SevenNet-l3i5 (machine-learned potential) gives MoAu5 (space group #10) (biaxially strained by -0.8% in the (001) plane) a mean atomic volume of 18 Å^3/atom.

SOGGA11 gives Pt2Cu3Ga2 (space group #160) a density of electronic states g(E) within roughly 0.2 eV on either side of the Fermi level of 0.406 states/eV per atom.

GGA-PBEsol predicts that Ni9ZnP2 (space group P4/mmm) has a density of electronic states g(E) within roughly 0.4 eV on either side of the Fermi level of 0.808 states/eV per atom, an isotropic shear modulus μ (Hill approximation) of 89.32 GPa, an E_VRH of 236.5 GPa, a second-order elastic constant C11 of 311.3 GPa, a second-order elastic constant C12 of 182.5 GPa and a second-order elastic constant C13 of 179.9 GPa.

G0W0+BSE predicts that Ca2HfGeO6 (space group #87) has a binding energy E_bind of the lowest momentum-direct exciton of 0.525 eV, a reflectivity at 589 nm of 10.66 % and a real refractive index (589 nm) of 1.970.